{"compound": "FeRh(100)/MgRh2O4(100) stack", "method": "r2SCAN+rVV10", "shortest distance across [Å]": 1.83, "interface dipole [eV]": -1.82}